## NbMo2Pt2Al6 (Cm)
TASK results
D(E) averaged from about 0.4 eV below to about 0.4 eV above EF: 0.560 states/eV per atom

## CrPt (Pmma, #51), biaxial ε∥ = -3%, (001) plane
BEEF-vdW results
D(E) averaged from about 0.4 eV below to about 0.4 eV above EF: 0.974 states/eV per atom
max. atomic spin moment ms: 2.074 μB
experiment: unstrained CrPt (P4/mmm): ordered moment 2.2 μB (for Cr, neutron diffraction)

## HfZr2Ru4Ge4 (Immm)
r2SCAN+rVV10 results
D(E) averaged from about 0.4 eV below to about 0.4 eV above EF: 0.608 states/eV per atom

## LaNbVSi2C (P4/mmm, #123)
r²SCAN results
D(E) averaged from about 0.4 eV below to about 0.4 eV above EF: 0.536 states/eV per atom

## NbMo3S2Se6 (P-6m2, #187)
HSE06+D3(BJ) results
D(E) averaged from about 0.4 eV below to about 0.4 eV above EF: 0.145 states/eV per atom

## Sn3CoNi12 (P4/mmm, #123)
vdW-DF2 results
D(E) averaged from about 0.4 eV below to about 0.4 eV above EF: 0.964 states/eV per atom
spin polarisation near the Fermi level: -31.77 %
max. atomic spin moment ms: 1.758 μB

## Pb3Ag2Zn2P4 (P-3m1, #164)
HSEsol results
D(E) averaged from about 0.4 eV below to about 0.4 eV above EF: 0.111 states/eV per atom

## Zn3HfSnO7 (I4mm, #107)
r²SCAN results
D(E) averaged from about 0.4 eV below to about 0.4 eV above EF: 0.294 states/eV per atom

## Nb2NiAl3 (P63/mmc, #194)
PBEsol results
D(E) averaged from about 0.4 eV below to about 0.4 eV above EF: 0.484 states/eV per atom

## Sc5HfN5 (C2/m), at 3 GPa
WC results
D(E) averaged from about 0.4 eV below to about 0.4 eV above EF: 0.282 states/eV per atom

## Ti6PdSn (P3)
HSEsol results
D(E) averaged from about 0.4 eV below to about 0.4 eV above EF: 0.652 states/eV per atom

## Rh2CuNiAl2 (Fmm2)
HSE06 results
D(E) averaged from about 0.4 eV below to about 0.4 eV above EF: 0.355 states/eV per atom